Calculated properties

PBEsol run on GaCo₄Pt₄ [I4/mmm] finished: formation energy = -0.2 eV atom⁻¹
MS2 run on NbLa₂KO₆ [C2/m] (remark: doubtful: it includes the strain energy of another functional's geometry) finished: formation energy = -3.2 eV atom⁻¹
r2SCAN run on Al₂GaIn₂As₅ [I4̄m2] finished: formation energy = -0.5 eV atom⁻¹
HSE06 run on V2CrCu [P4/mmm] finished: formation energy = 0.4 eV atom⁻¹
LAK run on Cs2Tl3I2Br3 [C2/m] (remark: doubtful: it includes the strain energy of another functional's geometry) finished: formation energy = -1.5 eV atom⁻¹
r2SCAN+rVV10 run on BiGaSe [R3̄m] finished: formation energy = -0.2 eV atom⁻¹
HSE06 run on Fe5CoRh2 [P4/mmm] (remark: doubtful: it includes the strain energy of another functional's geometry) finished: formation energy = -0.4 eV atom⁻¹
PBEsol run on Pd₄V₃Ta [P1̄] finished: formation energy = -0.2 eV atom⁻¹
PET-MAD-S 1.6 (machine-learned potential) run on YTaGa [P4/nmm] finished: formation energy = -0.5 eV atom⁻¹
HSE06 run on TiAg2Al5 [I4/mmm] finished: formation energy = -0.2 eV atom⁻¹
PET-OMat-S (machine-learned potential) run on Mg4NiSTe4 [I-4] finished: formation energy = -0.7 eV atom⁻¹
LDA run on SnZnAg₂S₂Te₂ [P1] (remark: doubtful: it includes the strain energy of another functional's geometry) finished: formation energy = -0.1 eV atom⁻¹